With r²SCAN, we obtain for the (010) Mg2CdSe3 surface (space group Cc) a semilocal electron affinity of 4.03 eV and a semilocal ionisation energy of 6.48 eV.

Calculations on BaYCuFeO5 (space group P4mm) with r²SCAN yield a net magnetic moment of 0.00 μB/atom.

Calculations on Pb16PdZr12Ti3O48 (space group P1) with HSE06 yield a calculated band gap of 2.88 eV.

With revTPSS, we obtain for CaNiGe (space group P21/c) a calculated band gap of 0.00 eV.